Calculated properties

r2SCAN+rVV10 predicts that a surface Al atom (bonded to 5 O, and to O of the adsorbate; 1.9 Å below the adsorbate-free surface's top heavy atom) beside intact adsorbed MeSO3H on am-Al$_{2}$O$_{3}$ with a surface OH concentration of 7.2 per nm² (at a coverage of 0.90/nm²) (remark: one small patch, and a learned potential made the glass; the surface is metastable, as it has a lower form; at best metastable, as a reacted form is lower) has a minimum Al–O bond length of 1.82 Å, a longest Al-O bond distance of 2.14 Å and a bond length between surface Al and adsorbate O of 1.93 Å.